Simulation summary

IrSn2 [Fm-3m, no. 225], one iridium and one tin atom with their lattice sites swapped, charge: 0 by DFT (r2SCAN) -> close anti-site pair energy 2.79 eV
FePO4 [Cmcm], O and P on each other's sites, charge: 0 by r²SCAN+U (remark: ends as another defect, in which an exchanged atom lies far from the site that it was given) -> close anti-site pair energy 10.98 eV
A15 V3Ge [Pm-3n, no. 223], one germanium and one vanadium atom with their lattice sites swapped, charge: 0 by DFT (r2SCAN) -> close anti-site pair energy 1.31 eV
magnetoplumbite-type CA6, one aluminum and one calcium atom with their lattice sites swapped, charge: 0 by DFT (r2SCAN) (remark: ends as another defect, in which an exchanged atom lies far from the site that it was given) -> close anti-site pair energy 4.80 eV
ordered Hf0.5Zr0.5O2 [P-4m2, no. 115], one hafnium and one zirconium atom with their lattice sites swapped, charge: 0 by DFT (r2SCAN) -> close anti-site pair energy -0.01 eV
ordered Ga0.5Al0.5N [Pmc2_1, no. 26], one aluminum and one gallium atom with their lattice sites swapped, charge: 0 by DFT (r2SCAN) -> close anti-site pair energy 0.02 eV
Sc2Mg2Cu2AuZn [P-4m2, no. 115], one copper and one zinc atom with their lattice sites swapped, charge: 0 by DFT (r2SCAN) -> close anti-site pair energy -0.01 eV
Cu3Mg2SbO6 [R-3c, no. 167], one copper and one magnesium atom with their lattice sites swapped, charge: 0 by DFT (r2SCAN) (remark: ends as another defect, in which an exchanged atom lies far from the site that it was given) -> close anti-site pair energy 2.72 eV
ordered Zr0.5Ti0.5Se2 [P2/m, no. 10], one titanium and one zirconium atom with their lattice sites swapped, charge: 0 by r²SCAN+rVV10 -> close anti-site pair energy -0.06 eV
ZrB12 [Fm-3m], B and Zr on each other's sites, charge: 0 by DFT (r2SCAN) (remark: ends as another defect, in which an exchanged atom lies far from the site that it was given) -> close anti-site pair energy 6.73 eV
CuBSeS [Cc, no. 9], one boron and one copper atom with their lattice sites swapped, charge: 0 by DFT (r2SCAN) -> close anti-site pair energy 2.26 eV
ZrGeO4 [I41/a], Ge and Zr on each other's sites, charge: 0 by DFT (r2SCAN) -> close anti-site pair energy 2.75 eV